Si self-diffusion along the Σ5 (210)[001] symmetric tilt grain boundary in diamond-cubic Si, charge state 0 by DD-PBE0 (remark: not checked against measurements; not relaxed in its magnetic state) → minimum activation energy over directions, referenced to bulk diffusion -0.83 eV
hydrated F⁻ cleaving the Si-Si bond of SiH₃-SiH₃, a cluster model of silicon, explicit solvation by 6 further H2O, 1 mol dm⁻³ etchant, by an associative mechanism by PBE0-D3(BJ)/SMD//B3LYP-D4 (remark: this method missed its lab check; the change with temperature is unreliable; rough, as its top isn't a saddle) → log10 of the reaction rate per bond in 1/s from the Eyring equation at 80 °C with 1 M etchant -2.0
neutral-water cleavage of the Si-Si bond in SiH₃-SiH₃, a cluster model for silicon, in the aqueous phase, in neat water with 6 additional explicit waters, associative route by r2SCAN-D4/SMD//B3LYP-D4 (remark: this method missed its lab check) → activation free energy at 25 °C (largest rise from the reactants or any earlier minimum) 113.6 kJ/mol, per-bond log10 TST rate (rate in s⁻¹) in water alone at T = 25 °C -7.1
amorphous Ti47N33O20 by DFT (r2SCAN) (remark: not checked against measurements; a learned potential made the glass) → density 4.66 g/cm³, rough bulk modulus 180 GPa
W/o-Hf₀.₅Zr₀.₅O₂/W stack in short circuit ((001)-oriented Pca2_1 film, (110)-oriented metal), 8 cation planes thick, ordered alloy, bcc W strained to fit the film, abrupt single-domain model, polarization counted from cubic fluorite, with Mo in place of the metal of the electrode's first plane at its top interface, polarized away from the top interface, at the interface that the polarization points toward by r2SCAN+rVV10 (remark: not checked against measurements) → d_int (last cation plane of the film to first plane of the electrode) 2.55 Å, electrode rumpling (first atomic layer) 0.33 Å, area-normalized Bader charge of the adjacent half-electrode -0.08 e/nm², average net charge on the film's outermost oxygen atoms from Bader analysis -1.26 e, maximum protrusion of film oxygen beyond the film's outermost cations 0.90 Å
Ni2Al3 (P-3m1), Ru migration by the vacancy mechanism, on Ni's site, paired with a vacancy of Ni by PBEsol on r2SCAN geometries (remark: not checked against measurements) → solute–vacancy binding energy (positive = attractive) 0.10 eV
hydroxylated monoclinic HfO2(-111), with 2.3 terminal OH and 2.3 bridging OH per nm², band of the skeletal bend at W bonded to five F and two O (mixed with the skeletal bend at Hf bonded to F and six O; one mode per cell) at the reacting site after the step O-H* + WF6 → O-WF5* + HF, 1.3 nm² cell by r2SCAN+rVV10 (remark: not checked against measurements; other bonds also changed, which the equation doesn't show; the product may have lower forms; less sure, as it couples to atoms that were held) → IR intensity per cell from the dynamic dipole normal to the surface 15 km/mol
monoclinic ZrO₂ (P2₁/c), substitutional Si on the Zr site next to substitutional Y on the Zr site, charge 0, spin 1/2, about C1 symmetry, nucleus: Zr with 7 O at 2.05 to 2.31 Å, 2.12 Å from the atom with the most spin by hybrid DFT (HSE06) (remark: a lower, rearranged state exists; the isotropic part lacks core polarization) → axial hyperfine parameter b of ⁹¹Zr (defined by A∥ = a + 2b) -1.06 MHz
amorphous Ga2O3, Ga atom (bonded to 4 O; 3.45 Å from the defect) at an O vacancy holding one H (charge -1; as H on metal; the missing O was bonded to 3 Ga; nearest metals Ga at 1.7 Å, Ga at 1.7 Å, Ga at 2.0 Å, Ga at 3.3 Å and Ga at 3.3 Å) by DFT (r2SCAN) (remark: such values missed their lab check; a learned potential made the glass; metals trap two of the electrons) → C_Q (e²qQ/h) of ⁷¹Ga 10.0 MHz, EFG asymmetry parameter η 0.78
the reaction Ru(EtCp)(dmpd)* → Ru(cyclo[C(CH2CH3)CCHCHCH])(dmpd)* + H* on Ru(10-15) precovered with 5.9 O per nm², 1.69 nm² cell, dmpd: 2,4-dimethylpentadienyl by harmonic transition-state theory on rev-vdW-DF2 (remark: this method missed its lab check on clean surfaces' barriers; the layer rearranges into a higher form than its reference, and a lower one may exist; the search may have missed a lower arrangement of the layer; may be too fast, as any rise to the separated fragments isn't counted) → log10(kf/s⁻¹) at 200 °C 4.4, log10(kf/s⁻¹) at 300 °C 5.9, log10(kf/s⁻¹) at 400 °C 7.0, decadic logarithm of the reactive sticking coefficient at 300 °C in the absence of blocking by the layer 0.0
amorphous In-Ga-Zn-O (In:Ga:Zn = 5:1:6), Zn atom (bonded to 5 O; to 4 O without the defect; 2.34 Å from the defect) at an O vacancy with one H 3.7 Å away (charge -1; as H on metal; the missing O was bonded to 2 In and 2 Zn; the metals nearest to the vacant site are Zn at 1.8 Å, In at 2.0 Å, Zn at 2.3 Å, In at 2.7 Å and In at 3.4 Å) by LAK on r2SCAN geometries (remark: such values missed their lab check; a learned potential made the glass; it may ionize in a larger cell; metals trap two of the electrons, and in HSE06 such forms are almost never as stable as charge +1) → ⁶⁷Zn NMR quadrupolar coupling parameter C_Q 34.3 MHz
the reaction Hf(NH2)I3* → Hf(NH)I3* + H* on Hf/N-terminated HfN(100) by harmonic transition-state theory on optB88-vdW//rev-vdW-DF2 (remark: the same calculation in rev-vdW-DF2 missed its lab check on barriers) → log10(kf/s⁻¹) at 200 °C 0.6, log10(kf/s⁻¹) at 300 °C 2.8, log10(kf/s⁻¹) at 400 °C 4.4, lg(k_rev/s⁻¹) at 300 °C, site-normalised, unit coverages -2.7